Simulation summary

* CaCoO3 in C2/c: r²SCAN+U net magnetic moment 0.0 μB per atom
* Rb2U3Se8 in C2/m: r²SCAN+rVV10 net magnetic moment 0.2 μB per atom
* K3Na3Nb8O15(PO4)5 in R32: r2SCAN net magnetic moment 0.0 μB per atom
* CeRu2Si2 in I4/mmm: r2SCAN net magnetic moment 0.2 μB per atom
* Ni7SnAs2 in I4/mmm: r2SCAN net magnetic moment 0.0 μB per atom
* LiMnCl3 in R-3: r²SCAN+U net magnetic moment 0.0 μB per atom
* Sr4NiRe2O12 in R-3m: r²SCAN+U net magnetic moment 0.1 μB per atom
* FeNiRh in I4mm: r2SCAN net magnetic moment 1.7 μB per atom
* Eu11Cd6Sb12 in C2/m: r²SCAN+rVV10 net magnetic moment 2.7 μB per atom
* FePt15Zn4 in P4/mmm: r2SCAN net magnetic moment 0.0 μB per atom
* Ca2FeSn2 in C2/m: r2SCAN net magnetic moment 0.0 μB per atom
* Eu3Zn2Sb3O14 in R-3m: r2SCAN net magnetic moment 0.8 μB per atom
* ScRu5Ga4 in P4/mmm: r2SCAN net magnetic moment 0.1 μB per atom
* Ba2Fe3F10 in P21/c: r²SCAN+U net magnetic moment 0.0 μB per atom
* CsMo3O9 in C2/m: r²SCAN+U net magnetic moment 0.0 μB per atom
* Li2Mg3PuO6 in C2/m: r2SCAN net magnetic moment 0.3 μB per atom
* Co13Ni16 in I-43m: r2SCAN net magnetic moment 1.2 μB per atom
* Ba5PdAu in C2/c: r2SCAN net magnetic moment 0.1 μB per atom
* Tl3Ac3US8 in R-3m: r²SCAN+rVV10 net magnetic moment 0.1 μB per atom
* CsVHP3O10 in C2/c: r²SCAN+U net magnetic moment 0.0 μB per atom
* Ba2FeSe3 in Pnma: r²SCAN+rVV10 net magnetic moment 0.0 μB per atom
* CaLa2Mg in P4/mmm: r2SCAN net magnetic moment 0.0 μB per atom
* LaHfSe3 in C2/m: r²SCAN+rVV10 net magnetic moment 0.0 μB per atom
* Mo2NiPt in Pmm2: r2SCAN net magnetic moment 0.1 μB per atom
* Y3Au2In2 in Cmmm: r2SCAN net magnetic moment 0.0 μB per atom
* Na2CrZrSe4 in P2/m: r2SCAN net magnetic moment 0.5 μB per atom
* EuRu2Ge2 in I4/mmm: r2SCAN net magnetic moment 1.4 μB per atom
* CrFeAlB2 in Amm2: r2SCAN net magnetic moment 0.2 μB per atom
* V6MnRu in Amm2: r2SCAN net magnetic moment 0.0 μB per atom
* TlMnSnCl5 in C2/c: r²SCAN+U+rVV10 net magnetic moment 0.0 μB per atom
* AgAlF5 in Immm: r2SCAN net magnetic moment 0.0 μB per atom
* YCo9Al2 in P4/mbm: r2SCAN net magnetic moment 1.2 μB per atom